Computed values

DFT-r2SCAN predicts that In2Sc4O9 (01-13) (P-3c1) has a surface energy of 1.5 J/m2.